Simulation summary

crystal	symmetry	theory	formation energy [eV per atom]
Re3 S5 Te3 Ti1	P3m1	HSE06+D3(BJ)	-0.42
Mo1 Rh6 Si1	P4/mmm	r2SCAN+SOC	-0.33
AlB2-type YB2	-	PBEsol	-0.64
Ge7C	Amm2	PBEsol	0.33